First-principles data

Cl on O's site in amorphous Ga-Zn oxide (Ga:Zn = 1:1), mean over sites
functional: HISS
remark: a learned potential made the glass; not checked against measurements
V_O filling energy per ½Cl2 (charge 0 vacant, +1 occupied, εF at the CBM, negative if energy is released): -1.38 eV
V_O filling energy per ½Cl2 (charge +2 vacant, +1 occupied, εF at the CBM, negative if energy is released): -3.29 eV

a-InGaZnO (In:Ga:Zn = 1:3:2) with one O atom replaced by Cl, O site with Ga–O = 1.82 Å and Zn–O = 1.99, 2.00, 2.02 Å before defect formation
functional: hybrid DFT (HSE06)
remark: a learned potential made the glass; not checked against measurements; one site in one model
V_O filling energy per ½Cl2 (charge 0 vacant, +1 occupied, εF at the CBM, negative if energy is released): -1.24 eV
V_O filling energy per ½Cl2 (charge +2 vacant, +1 occupied, εF at the CBM, negative if energy is released): -1.62 eV

N_O in amorphous Ga-Zn oxide (Ga:Zn = 2:1), O site originally coordinated by two Ga at 1.82 and 1.95 Å and one Zn at 1.98 Å
functional: HSE06 (relaxed in HSE06)
remark: a learned potential made the glass; not checked against measurements, and a related check on crystals missed; one site in one model
V_O filling energy per ½N2 (charge 0 vacant, -1 occupied, εF at the CBM, negative if energy is released): -0.23 eV
V_O filling energy per ½N2 (charge +2 vacant, -1 occupied, εF at the CBM, negative if energy is released): -1.14 eV

Cl on O's site in amorphous In-Ga-Zn oxide (In:Ga:Zn = 2:1:1), at an O site originally bonded to Ga at 1.83 Å, Ga at 1.84 Å, Zn at 2.03 Å
functional: DFT (r2SCAN)
remark: a learned potential made the glass; not checked against measurements; one site in one model
V_O filling energy per ½Cl2 (charge +2 vacant, +1 occupied, εF at the CBM, negative if energy is released): -0.83 eV

fluorine substituting for oxygen in amorphous InGaZnO4, O site originally coordinated by Ga (1.83 Å) and two Zn (1.93 and 1.96 Å)
functional: HISS
remark: a learned potential made the glass; not checked against measurements; one site in one model; includes a lasting rearrangement of the glass
V_O filling energy per ½F2 (charge 0 vacant, +1 occupied, εF at the CBM, negative if energy is released): -4.76 eV
V_O filling energy per ½F2 (charge +2 vacant, +1 occupied, εF at the CBM, negative if energy is released): -4.86 eV

a-InGaZnO (In:Ga:Zn = 1:3:6) with one O atom replaced by F, O site with Ga–O = 1.93 Å and Zn–O = 1.96, 1.99, 2.05 Å before defect formation
functional: hybrid DFT (HSE06)
remark: a learned potential made the glass; not checked against measurements; one site in one model; includes a lasting rearrangement of the glass
V_O filling energy per ½F2 (charge 0 vacant, +1 occupied, εF at the CBM, negative if energy is released): -4.85 eV
V_O filling energy per ½F2 (charge +2 vacant, +1 occupied, εF at the CBM, negative if energy is released): -4.64 eV